First-principles data

At the r2SCAN+rVV10 level, Gd2Cs2SeS3 (space group #156) shows a magnetic moment of 0.0 μB per atom.
At the r2SCAN level, TaBaO2N (space group #123) shows an electrons per atom (filled shells, Ba 5p) of 5.9, a band centre from the valence band top (filled shells, Ba 5p) of -11.67 eV, an electrons per atom (filled shells, Ta 5d) of 2.5, a band centre from the valence band top (filled shells, Ta 5d) of -4.37 eV, an electrons per atom (filled shells, O 2p) of 5.0 and a band centre from the valence band top (filled shells, O 2p) of -4.23 eV.
According to r2SCAN, Sc2Pt4InGe (space group Amm2) has a formation energy of -1.0 eV per atom.
According to r2SCAN, Cs2RuP4O13 (space group P-1) has a nearest neighbours (P–O) of 1.47 Å, a nearest neighbours (Ru–O) of 1.94 Å and a nearest neighbours (Cs–O) of 2.97 Å.